Computed values

[HSE06] beta-gallia (C2/m, No. 12), In_Ga-V_Ga complex, charge -1, spin 1, on the Ga site with 4 O at a mean 1.84 Å and the Ga site with 6 O at a mean 2.00 Å, about Cs symmetry, nucleus: Ga with 6 O at 1.92 to 2.10 Å, 8.52 Å from the atom with the most spin, mean of 2 alike (remark: the isotropic part lacks core polarization): ⁶⁹Ga A-tensor eigenvalue of least magnitude = -43.5 MHz, ⁶⁹Ga A-tensor eigenvalue of intermediate magnitude = -43.8 MHz, principal value of A(⁶⁹Ga) with the greatest magnitude = -44.3 MHz
[HSE06] α-gallium mononitride, In_Ga-F_i complex, charge 0, spin 1/2, about C1 symmetry, nucleus: Ga with 4 N at 1.93 to 1.99 Å and 1 F at 2.01 Å, 1.99 Å from the atom with the most spin (remark: this charge is never the stable one; the isotropic part lacks core polarization): ⁶⁹Ga A-tensor eigenvalue of least magnitude = -56.6 MHz, ⁶⁹Ga A-tensor eigenvalue of intermediate magnitude = -57.0 MHz, principal value of A(⁶⁹Ga) with the greatest magnitude = -61.2 MHz